| compound | symmetry | case | functional | remark | result |
|---|---|---|---|---|---|
| RhSi | Pnma | P migration by the interstitial mechanism, at rest P takes a site of Si and pushes that atom out, in the fastest direction, along [010] | RPBE + harmonic transition-state theory on rescaled r2SCAN geometries and vibrations | not checked against measurements; the lowest interstitial has a host atom off its site, which may take a high barrier to reach; in the undisturbed crystal it would dissolve less, bind to vacancies more strongly and perhaps move faster; one saddle of the network is mostly a move of host atoms, with an assumed prefactor; one hop wasn't confirmed by a DFT saddle, so a barrier may be higher; most of the impurity would be trapped at vacancies, so a measured diffusivity would be lower; reaching this path from the most stable site may cost more | log10 of the diffusion coefficient in m²/s at 100 °C -18.6; log10 of the diffusion coefficient in m²/s at 400 °C -13.6; log10 of the diffusion coefficient in m²/s at 800 °C -11.4; diffusion activation energy Q (from the slope of the Arrhenius plot at 400 °C) 0.81 eV; common logarithm of the diffusion frequency factor D₀ in m²/s at 400 °C -7.6 |
| cubic Si | Fd-3m | Si-site Pt impurity at the 90-degree Shockley partial dislocation, Burgers vector 1/6⟨112⟩, line along ⟨110⟩, glide plane (111), core structure: glide set, with the single-period reconstruction, one defect per 15.4 Å of line | r2SCAN meta-GGA | - | nearest-neighbour distance of Pt in the bulk, charge state 0 2.33 Å; Löwdin partial charge of Pt in the bulk for the 0 charge state 0.39 e; V_rel in bulk (charge state 0) -2.2 Å³ |
| GaAs | - | (C_As + V_Ga) complex, total magnetization (μB): 0 for q = 0, 1 for q = -1, metastable minimum for q = -1 | DD-r2SCAN | the same atoms are lower as another defect; the pair isn't bound at some charges; such values missed their lab check | vertical excitation energy from the defect level to the CBM, initial charge state -1 0.66 eV; vertical transition energy for radiative hole capture, initial charge state -1 0.69 eV |
| AlN | - | (C_N + Ti_Al) complex, charge -1, spin 1/2, about Cs symmetry, nucleus: Al with 4 N at 1.85 to 1.91 Å, 3.14 Å from the atom with the most spin, mean of 2 alike | DD-PBE0 on HSE06 geometries | the isotropic part lacks core polarization | ²⁷Al isotropic hyperfine coupling constant 9.76 MHz; ²⁷Al dipolar hyperfine coupling b (A∥ = a_iso + 2b) 1.06 MHz |
| N2 adsorbed on Ir(111) precovered with 1.9 hfac per nm² | - | 1.61 nm² cell, hfac: hexafluoroacetylacetonate | rev-vdW-DF2 | this method missed its lab check on clean surfaces; the clean surface's cell may differ in width | adsorption energy penalty vs. the clean surface (positive = weaker binding) 0.17 eV |
| the aqueous equilibrium [WO4]²⁻ + C2H4O3 ⇌ [WO2(C2H2O3)(OH)2]²⁻ | - | ligand, in any protonation state: glycolate | ωB97M-V/SMD//B3LYP-D4 with no outer waters | not checked against measurements, and ωB97M-V/SMD's mean absolute error on binding constants is 9.3 log units | log K value for the reaction at 25 °C 5.3; standard Gibbs energy of reaction (ΔrG°) at 25 °C -30.0 kJ/mol |
| alpha-Al2O3 | R-3c | (Cl_O + Cl_O) complex, charge +1, spin 1/2, about C1 symmetry, nucleus: O with 4 Al at 1.80 to 2.01 Å, 1.8 Å from the atom with the most spin | PBEsol on HSE06 geometries | this charge is never the stable one | ¹⁷O A_iso -66.3 MHz; ¹⁷O anisotropic hfi parameter (A∥ − a)/2 -4.86 MHz; Voronoi spin population of the atom 0.038 electrons |
| bimolecular gas-phase abstraction step CH3 + IrH(PF3)4 → CH4 + Ir(PF3)4 | - | - | ωB97M-V//ωB97X-D3(BJ) | - | κ_Eckart (highest TS, 100 °C) 1; κ_Eckart (highest TS, 200 °C) 1; κ_Eckart (highest TS, 300 °C) 1; κ_Eckart (highest TS, 400 °C) 1 |